Relaxed structures from a DFT study of AlI3 adsorbed on Al-terminated γ-TiAl(110) precovered with 17.5 F per nm²

They can include metastable forms and reference structures, such as a clean host or a free molecule. Learned potentials proposed many of the starting structures, and made any amorphous part.

A slab (Al49F24I3Ti36), relaxed in rev-vdW-DF2 with the first 48 atoms held:
112
Lattice="12.1905 0 0 -4.0635 11.2331 0 0 0 27.5" pbc="T T F"
Al 0 1.404 6
Al 4.064 1.404 6
Al 8.127 1.404 6
Al 0 4.212 6
Al 4.064 4.212 6
Al 8.127 4.212 6
Al 0 7.021 6
Al 4.064 7.021 6
Al 8.127 7.021 6
Al 0 9.829 6
Al 4.064 9.829 6
Al 8.127 9.829 6
Ti 2.032 0 7.404
Ti 6.095 0 7.404
Ti 10.159 0 7.404
Ti 2.032 2.808 7.404
Ti 6.095 2.808 7.404
Ti 10.159 2.808 7.404
Ti -2.032 5.617 7.404
Ti 2.032 5.617 7.404
Ti 6.095 5.617 7.404
Ti -2.032 8.425 7.404
Ti 2.032 8.425 7.404
Ti 6.095 8.425 7.404
Al 0 1.404 8.808
Al 4.064 1.404 8.808
Al 8.127 1.404 8.808
Al 0 4.212 8.808
Al 4.064 4.212 8.808
Al 8.127 4.212 8.808
Al 0 7.021 8.808
Al 4.064 7.021 8.808
Al 8.127 7.021 8.808
Al 0 9.829 8.808
Al 4.064 9.829 8.808
Al 8.127 9.829 8.808
Ti 2.032 0 10.212
Ti 6.095 0 10.212
Ti 10.159 0 10.212
Ti 2.032 2.808 10.212
Ti 6.095 2.808 10.212
Ti 10.159 2.808 10.212
Ti -2.032 5.617 10.212
Ti 2.032 5.617 10.212
Ti 6.095 5.617 10.212
Ti -2.032 8.425 10.212
Ti 2.032 8.425 10.212
Ti 6.095 8.425 10.212
Al 0.007 1.388 11.584
Al 8.171 1.432 11.627
Al 4.062 4.213 11.62
Al 0.002 4.254 11.632
Al 4.1 7.011 11.586
Al 8.088 7.015 11.609
Al 4.097 9.845 11.601
Al 8.08 9.823 11.582
Al 4.063 1.371 11.651
Al 8.084 4.176 11.667
Al 0.002 7.045 11.67
Al 0.002 9.824 11.681
Ti 2.021 2.808 12.843
Ti 10.088 5.64 12.874
Ti 2.104 5.653 12.928
Ti 2.191 8.41 12.938
Ti -2.179 8.472 12.941
Ti -2.15 11.2 12.922
Ti 2.107 11.223 12.908
Ti 10.381 2.73 13.049
Ti 6.124 5.632 13.049
Ti 6.047 8.431 13.049
Ti 6.116 11.216 13.042
Ti 5.869 2.834 13.127
F 6.845 1.286 14.418
Al -0.117 6.997 14.424
Al 0.106 9.802 14.414
F 2.173 1.416 14.511
F 1.869 4.186 14.531
F 9.679 4.34 14.507
F -1.954 7.025 14.561
F 2.592 7.024 14.58
F -2.638 9.845 14.591
F 1.941 9.837 14.585
Al 3.995 1.583 14.742
Al 0.062 4.011 14.695
Al 7.835 4.391 14.704
Al 8.616 1.365 15.097
Al 4.426 6.992 15.111
Al 7.73 9.872 15.124
Al 11.38 1.55 15.303
Al 7.187 6.981 15.262
Al 4.967 9.774 15.261
Al 4.931 3.99 15.437
F -0.04 5.599 15.62
F 0.018 8.393 15.617
F -0.075 11.178 15.597
F 8.03 2.943 15.777
F 3.914 5.418 15.886
F 0.121 0.18 16.022
F 8.13 5.637 16.027
F 8.202 8.298 15.973
F 3.943 8.501 16.05
F 4.039 11.12 16.022
F 3.726 2.738 16.127
F 0.145 2.902 16.152
F 9.989 1.554 16.425
F 5.844 6.942 16.439
F 6.317 9.842 16.44
F 5.868 4.038 16.963
I 5.92 0.999 18.477
Al 5.98 3.522 18.748
I 8.204 4.43 19.461
I 3.908 4.563 19.698

A slab (Al49F24I3Ti36), relaxed in rev-vdW-DF2 with the first 48 atoms held:
112
Lattice="12.1905 0 0 -4.0635 11.2331 0 0 0 27.5" pbc="T T F"
Al 0 1.404 6
Al 4.064 1.404 6
Al 8.127 1.404 6
Al 0 4.212 6
Al 4.064 4.212 6
Al 8.127 4.212 6
Al 0 7.021 6
Al 4.064 7.021 6
Al 8.127 7.021 6
Al 0 9.829 6
Al 4.064 9.829 6
Al 8.127 9.829 6
Ti 2.032 0 7.404
Ti 6.095 0 7.404
Ti 10.159 0 7.404
Ti 2.032 2.808 7.404
Ti 6.095 2.808 7.404
Ti 10.159 2.808 7.404
Ti -2.032 5.617 7.404
Ti 2.032 5.617 7.404
Ti 6.095 5.617 7.404
Ti -2.032 8.425 7.404
Ti 2.032 8.425 7.404
Ti 6.095 8.425 7.404
Al 0 1.404 8.808
Al 4.064 1.404 8.808
Al 8.127 1.404 8.808
Al 0 4.212 8.808
Al 4.064 4.212 8.808
Al 8.127 4.212 8.808
Al 0 7.021 8.808
Al 4.064 7.021 8.808
Al 8.127 7.021 8.808
Al 0 9.829 8.808
Al 4.064 9.829 8.808
Al 8.127 9.829 8.808
Ti 2.032 0 10.212
Ti 6.095 0 10.212
Ti 10.159 0 10.212
Ti 2.032 2.808 10.212
Ti 6.095 2.808 10.212
Ti 10.159 2.808 10.212
Ti -2.032 5.617 10.212
Ti 2.032 5.617 10.212
Ti 6.095 5.617 10.212
Ti -2.032 8.425 10.212
Ti 2.032 8.425 10.212
Ti 6.095 8.425 10.212
Al 8.123 9.833 11.513
Al -0.012 1.383 11.61
Al 8.148 1.418 11.628
Al 0.003 4.236 11.586
Al 8.127 4.191 11.65
Al 4.073 7.004 11.605
Al 0.008 7.08 11.636
Al 4.074 9.825 11.62
Al 4.058 1.377 11.664
Al 4.046 4.198 11.655
Al 8.105 7.02 11.652
Al 0.009 9.844 11.704
Ti 1.947 2.835 12.876
Ti -2.003 5.622 12.899
Ti 2.017 5.684 12.948
Ti -2.126 8.534 12.892
Ti -2.121 11.228 12.912
Ti 10.284 2.762 12.973
Ti 6.131 5.6 12.994
Ti 2.11 8.438 12.974
Ti 2.117 11.2 12.972
Ti 5.973 2.782 13.059
Ti 5.953 8.39 13.066
Ti 5.982 11.211 13.054
F 7.355 9.831 14.162
Al 8.238 4.199 14.43
F 2.253 1.431 14.518
F 1.668 4.214 14.504
F -1.869 7.149 14.496
Al -0.032 7.126 14.497
F 6.85 1.164 14.582
Al 4.073 1.631 14.627
F 2.712 7.045 14.598
Al -0.216 4.262 14.656
F -2.422 9.868 14.683
F 2.103 9.831 14.752
Al 4.524 7.005 15.134
Al 8.626 1.239 15.154
Al 11.301 1.738 15.223
Al 7.274 6.676 15.17
Al 4.982 9.747 15.436
Al 5.193 3.972 15.511
Al 0.498 9.462 15.495
F 0.059 11.22 15.526
F 8.182 2.894 15.723
F -0.018 5.778 15.749
F 0.163 0.397 15.815
F 4.053 5.38 15.816
F 8.439 5.463 15.814
F 8.275 8.049 15.786
Al 8.241 9.836 15.764
F 3.928 2.685 16.082
F -0.031 3.092 16.093
F 4.057 8.409 16.288
F 4.086 11.071 16.309
F 6.029 6.849 16.426
F 10.052 1.465 16.463
F 6.547 9.809 16.491
F 6.097 4.008 16.922
F -2.933 9.801 17.272
I 0.467 9.35 18.227
Al -2.035 10.222 18.775
I 2.04 1.459 18.923
I -2.911 8.737 20.55

A slab (Al49F24I3Ti36), relaxed in rev-vdW-DF2 with the first 48 atoms held:
112
Lattice="12.1905 0 0 -4.0635 11.2331 0 0 0 27.5" pbc="T T F"
Al 0 1.404 6
Al 4.064 1.404 6
Al 8.127 1.404 6
Al 0 4.212 6
Al 4.064 4.212 6
Al 8.127 4.212 6
Al 0 7.021 6
Al 4.064 7.021 6
Al 8.127 7.021 6
Al 0 9.829 6
Al 4.064 9.829 6
Al 8.127 9.829 6
Ti 2.032 0 7.404
Ti 6.095 0 7.404
Ti 10.159 0 7.404
Ti 2.032 2.808 7.404
Ti 6.095 2.808 7.404
Ti 10.159 2.808 7.404
Ti -2.032 5.617 7.404
Ti 2.032 5.617 7.404
Ti 6.095 5.617 7.404
Ti -2.032 8.425 7.404
Ti 2.032 8.425 7.404
Ti 6.095 8.425 7.404
Al 0 1.404 8.808
Al 4.064 1.404 8.808
Al 8.127 1.404 8.808
Al 0 4.212 8.808
Al 4.064 4.212 8.808
Al 8.127 4.212 8.808
Al 0 7.021 8.808
Al 4.064 7.021 8.808
Al 8.127 7.021 8.808
Al 0 9.829 8.808
Al 4.064 9.829 8.808
Al 8.127 9.829 8.808
Ti 2.032 0 10.212
Ti 6.095 0 10.212
Ti 10.159 0 10.212
Ti 2.032 2.808 10.212
Ti 6.095 2.808 10.212
Ti 10.159 2.808 10.212
Ti -2.032 5.617 10.212
Ti 2.032 5.617 10.212
Ti 6.095 5.617 10.212
Ti -2.032 8.425 10.212
Ti 2.032 8.425 10.212
Ti 6.095 8.425 10.212
Al -0.007 1.379 11.596
Al 8.146 1.43 11.644
Al -0.001 4.248 11.636
Al 4.068 4.191 11.633
Al 8.101 4.195 11.632
Al 4.094 6.999 11.586
Al 8.093 7.027 11.606
Al 4.077 9.841 11.582
Al 8.084 9.826 11.589
Al 4.075 1.37 11.663
Al 0.009 7.046 11.668
Al 0.027 9.841 11.691
Ti 2.017 2.785 12.868
Ti 2.103 5.629 12.929
Ti 10.075 5.66 12.871
Ti 2.198 8.412 12.942
Ti -2.155 8.492 12.943
Ti -2.134 11.209 12.931
Ti 6.252 0.032 13.018
Ti 10.281 2.746 12.953
Ti 6.126 5.62 13.043
Ti 6.037 8.429 13.034
Ti 6.093 11.18 12.986
Ti 5.985 2.816 13.082
Al -0.115 6.993 14.416
Al 0.127 9.811 14.432
F 2.217 1.405 14.533
F 9.722 4.303 14.512
Al 4.066 1.516 14.618
Al 0.001 3.995 14.616
F 1.819 4.13 14.569
F -1.95 7.039 14.56
F 2.571 6.981 14.56
F 1.969 9.801 14.623
F -2.646 9.888 14.607
Al 7.873 4.383 14.658
F 6.932 1.206 14.838
Al 4.437 6.905 15.049
Al 7.72 9.852 15.078
Al 11.079 1.481 15.238
Al 7.203 6.969 15.217
Al 4.975 9.667 15.239
Al 4.928 4.009 15.294
F -0.07 5.572 15.59
F 0.032 8.376 15.628
F -0.015 11.17 15.649
F 3.876 5.369 15.897
F 8.22 8.286 15.939
F -0.016 0.218 15.959
F 8.058 3.121 16.001
F 8.186 5.656 15.984
F 3.964 8.362 16.047
F 3.89 2.655 16.07
F -0.186 2.902 16.07
Al 8.04 1.359 16.215
F 4.018 10.818 16.271
F 5.884 6.867 16.42
F 6.325 9.769 16.43
F 9.795 1.445 16.609
F 5.818 4.121 16.949
I 6.691 1.307 18.495
Al 5.982 3.899 18.698
I 7.899 5.205 19.569
I 3.742 3.994 19.758

A slab (Al49F24I3Ti36), relaxed in rev-vdW-DF2 with the first 48 atoms held:
112
Lattice="12.1905 0 0 -4.0635 11.2331 0 0 0 27.5" pbc="T T F"
Al 0 1.404 6
Al 4.064 1.404 6
Al 8.127 1.404 6
Al 0 4.212 6
Al 4.064 4.212 6
Al 8.127 4.212 6
Al 0 7.021 6
Al 4.064 7.021 6
Al 8.127 7.021 6
Al 0 9.829 6
Al 4.064 9.829 6
Al 8.127 9.829 6
Ti 2.032 0 7.404
Ti 6.095 0 7.404
Ti 10.159 0 7.404
Ti 2.032 2.808 7.404
Ti 6.095 2.808 7.404
Ti 10.159 2.808 7.404
Ti -2.032 5.617 7.404
Ti 2.032 5.617 7.404
Ti 6.095 5.617 7.404
Ti -2.032 8.425 7.404
Ti 2.032 8.425 7.404
Ti 6.095 8.425 7.404
Al 0 1.404 8.808
Al 4.064 1.404 8.808
Al 8.127 1.404 8.808
Al 0 4.212 8.808
Al 4.064 4.212 8.808
Al 8.127 4.212 8.808
Al 0 7.021 8.808
Al 4.064 7.021 8.808
Al 8.127 7.021 8.808
Al 0 9.829 8.808
Al 4.064 9.829 8.808
Al 8.127 9.829 8.808
Ti 2.032 0 10.212
Ti 6.095 0 10.212
Ti 10.159 0 10.212
Ti 2.032 2.808 10.212
Ti 6.095 2.808 10.212
Ti 10.159 2.808 10.212
Ti -2.032 5.617 10.212
Ti 2.032 5.617 10.212
Ti 6.095 5.617 10.212
Ti -2.032 8.425 10.212
Ti 2.032 8.425 10.212
Ti 6.095 8.425 10.212
Al 0.003 1.399 11.601
Al 4.058 1.368 11.636
Al 8.176 1.433 11.626
Al 4.059 4.217 11.604
Al 8.081 4.183 11.626
Al 0.003 4.25 11.637
Al 4.104 7.021 11.585
Al 8.092 7.004 11.607
Al 4.099 9.847 11.607
Al 8.086 9.826 11.585
Al -0.004 7.035 11.683
Al 0.004 9.816 11.682
Ti 2.028 2.809 12.839
Ti 6.177 0.009 12.921
Ti 10.075 5.607 12.919
Ti 2.131 5.654 12.923
Ti -2.182 8.443 12.945
Ti 2.188 8.408 12.944
Ti -2.135 11.196 12.922
Ti 6.089 8.424 13.035
Ti 5.894 2.843 13.066
Ti 10.367 2.771 13.073
Ti 6.094 5.622 13.063
Ti 6.107 11.225 13.059
F 6.88 1.312 14.438
F 9.384 4.3 14.438
Al -0.121 7.008 14.414
Al 0.121 9.829 14.412
F 2.2 1.426 14.516
F 1.859 4.19 14.521
Al 4.034 1.563 14.636
F -1.958 7.012 14.594
F 2.611 7.009 14.58
F -2.612 9.838 14.58
F 1.958 9.841 14.594
Al 0.032 4.049 14.676
Al 8.672 1.304 15.102
Al 7.586 4.307 15.106
Al 4.443 6.955 15.112
Al 7.749 9.891 15.114
Al 11.418 1.567 15.287
Al 4.837 4.042 15.28
Al 7.211 7.019 15.252
Al 4.982 9.8 15.255
F 0.007 5.639 15.637
F 0.02 8.414 15.603
F -0.033 11.208 15.626
F 8.131 2.805 15.937
F 0.174 0.191 15.996
F 3.892 5.421 15.993
F 8.222 8.329 15.984
F 3.965 8.501 16.008
F 3.864 2.687 16.109
F 0.19 2.916 16.131
F 8.169 5.719 16.114
F 4.035 11.115 16.096
F 5.864 6.984 16.438
F 6.333 9.853 16.439
F 10.085 1.471 16.459
F 6.167 4.131 16.454
I -1.79 9.528 18.611
I 5.855 0.64 18.775
Al 3.39 0.489 18.88
I 2.014 2.489 19.317

A slab (Al49F24I3Ti36), relaxed in rev-vdW-DF2 with the first 48 atoms held:
112
Lattice="12.1905 0 0 -4.0635 11.2331 0 0 0 27.5" pbc="T T F"
Al 0 1.404 6
Al 4.064 1.404 6
Al 8.127 1.404 6
Al 0 4.212 6
Al 4.064 4.212 6
Al 8.127 4.212 6
Al 0 7.021 6
Al 4.064 7.021 6
Al 8.127 7.021 6
Al 0 9.829 6
Al 4.064 9.829 6
Al 8.127 9.829 6
Ti 2.032 0 7.404
Ti 6.095 0 7.404
Ti 10.159 0 7.404
Ti 2.032 2.808 7.404
Ti 6.095 2.808 7.404
Ti 10.159 2.808 7.404
Ti -2.032 5.617 7.404
Ti 2.032 5.617 7.404
Ti 6.095 5.617 7.404
Ti -2.032 8.425 7.404
Ti 2.032 8.425 7.404
Ti 6.095 8.425 7.404
Al 0 1.404 8.808
Al 4.064 1.404 8.808
Al 8.127 1.404 8.808
Al 0 4.212 8.808
Al 4.064 4.212 8.808
Al 8.127 4.212 8.808
Al 0 7.021 8.808
Al 4.064 7.021 8.808
Al 8.127 7.021 8.808
Al 0 9.829 8.808
Al 4.064 9.829 8.808
Al 8.127 9.829 8.808
Ti 2.032 0 10.212
Ti 6.095 0 10.212
Ti 10.159 0 10.212
Ti 2.032 2.808 10.212
Ti 6.095 2.808 10.212
Ti 10.159 2.808 10.212
Ti -2.032 5.617 10.212
Ti 2.032 5.617 10.212
Ti 6.095 5.617 10.212
Ti -2.032 8.425 10.212
Ti 2.032 8.425 10.212
Ti 6.095 8.425 10.212
Al 0.003 1.401 11.597
Al 4.058 1.367 11.639
Al 8.177 1.432 11.625
Al 4.06 4.216 11.604
Al 8.08 4.181 11.63
Al 0.002 4.253 11.638
Al 4.101 7.019 11.585
Al 8.094 7.008 11.611
Al 4.097 9.846 11.608
Al 8.088 9.824 11.585
Al -0.005 7.029 11.678
Al 0.005 9.825 11.674
Ti 2.028 2.813 12.838
Ti 6.174 0.001 12.918
Ti 2.127 5.65 12.923
Ti 10.074 5.616 12.92
Ti 2.18 8.4 12.948
Ti -2.141 11.205 12.918
Ti 6.074 8.423 13.022
Ti -2.167 8.456 12.952
Ti 5.884 2.835 13.074
Ti 10.375 2.774 13.075
Ti 6.101 5.619 13.059
Ti 6.117 11.226 13.058
F 6.884 1.316 14.419
F 9.395 4.304 14.44
Al -0.12 7.034 14.418
Al 0.118 9.799 14.398
F 2.194 1.433 14.516
F 1.857 4.193 14.524
F -1.956 7.019 14.598
F 2.613 7.004 14.582
F 1.957 9.844 14.594
F -2.618 9.852 14.578
Al 4.022 1.563 14.673
Al 0.034 4.037 14.685
Al 8.681 1.311 15.09
Al 7.594 4.312 15.1
Al 4.44 6.962 15.111
Al 7.742 9.911 15.102
Al 7.202 7.007 15.24
Al 4.979 9.807 15.247
Al 11.428 1.561 15.293
Al 4.85 4.024 15.286
F -0.019 5.634 15.61
F -0.053 11.185 15.589
F 0.046 8.414 15.688
F 8.131 2.806 15.927
F 8.203 8.334 15.941
F 0.175 0.186 16.018
F 3.907 5.411 15.967
F 3.961 8.511 15.999
F 3.868 2.689 16.137
F 0.202 2.909 16.142
F 8.17 5.723 16.113
F 4.035 11.126 16.079
F 5.858 6.987 16.433
F 6.328 9.854 16.432
F 10.085 1.476 16.453
F 6.176 4.13 16.461
I 1.806 6.479 18.583
Al 0.463 8.557 18.564
I 1.627 10.736 18.668
I -1.999 8.454 18.765

A slab (Al48F24Ti36), relaxed in rev-vdW-DF2 with the first 48 atoms held:
108
Lattice="12.1905 0 0 -4.0635 11.2331 0 0 0 27.5" pbc="T T F"
Al 0 1.404 6
Al 4.064 1.404 6
Al 8.127 1.404 6
Al 0 4.212 6
Al 4.064 4.212 6
Al 8.127 4.212 6
Al 0 7.021 6
Al 4.064 7.021 6
Al 8.127 7.021 6
Al 0 9.829 6
Al 4.064 9.829 6
Al 8.127 9.829 6
Ti 2.032 0 7.404
Ti 6.095 0 7.404
Ti 10.159 0 7.404
Ti 2.032 2.808 7.404
Ti 6.095 2.808 7.404
Ti 10.159 2.808 7.404
Ti -2.032 5.617 7.404
Ti 2.032 5.617 7.404
Ti 6.095 5.617 7.404
Ti -2.032 8.425 7.404
Ti 2.032 8.425 7.404
Ti 6.095 8.425 7.404
Al 0 1.404 8.808
Al 4.064 1.404 8.808
Al 8.127 1.404 8.808
Al 0 4.212 8.808
Al 4.064 4.212 8.808
Al 8.127 4.212 8.808
Al 0 7.021 8.808
Al 4.064 7.021 8.808
Al 8.127 7.021 8.808
Al 0 9.829 8.808
Al 4.064 9.829 8.808
Al 8.127 9.829 8.808
Ti 2.032 0 10.212
Ti 6.095 0 10.212
Ti 10.159 0 10.212
Ti 2.032 2.808 10.212
Ti 6.095 2.808 10.212
Ti 10.159 2.808 10.212
Ti -2.032 5.617 10.212
Ti 2.032 5.617 10.212
Ti 6.095 5.617 10.212
Ti -2.032 8.425 10.212
Ti 2.032 8.425 10.212
Ti 6.095 8.425 10.212
Al 8.125 9.834 11.512
Al -0.008 1.391 11.614
Al 8.149 1.412 11.627
Al 0.002 4.237 11.591
Al 8.119 4.191 11.649
Al 4.079 7.018 11.61
Al -0.001 7.059 11.621
Al 4.075 9.825 11.63
Al 4.061 1.38 11.662
Al 4.049 4.203 11.652
Al 8.106 7.024 11.653
Al 0.003 9.848 11.679
Ti 1.962 2.836 12.878
Ti -2.016 5.622 12.895
Ti 2.026 5.683 12.94
Ti -2.113 8.541 12.901
Ti -2.113 11.226 12.917
Ti 10.27 2.767 12.966
Ti 6.125 5.609 12.987
Ti 2.049 8.443 12.991
Ti 2.099 11.187 12.96
Ti 5.961 2.782 13.069
Ti 5.992 8.413 13.055
Ti 6.003 11.21 13.057
F 7.372 9.884 14.169
Al 8.229 4.209 14.431
F 6.852 1.183 14.539
F 2.29 1.432 14.518
F 1.673 4.219 14.494
F -1.831 7.155 14.494
Al -0.005 7.183 14.475
Al -0.213 4.292 14.64
F 2.745 7.067 14.579
F -2.381 9.886 14.6
Al 4.091 1.639 14.702
F 2.076 9.836 14.686
Al 8.626 1.26 15.136
Al 4.539 7.022 15.134
Al 11.299 1.763 15.224
Al 7.281 6.689 15.162
Al 5.026 9.774 15.443
Al 5.185 3.992 15.519
F 4.233 0.063 15.649
F 0.174 0.45 15.742
F 8.165 2.901 15.716
F 0.026 5.82 15.7
F 8.268 8.063 15.679
Al 0.57 9.494 15.726
F 4.054 5.403 15.81
F 8.436 5.468 15.806
Al 8.313 9.864 15.854
F 3.9 2.74 16.116
F -0.049 3.136 16.08
F 4.076 8.439 16.255
F 4.076 11.094 16.27
F 10.042 1.484 16.449
F 6.03 6.866 16.412
F 6.535 9.833 16.476
F 6.11 4.041 16.913
F -2.942 9.839 17.239
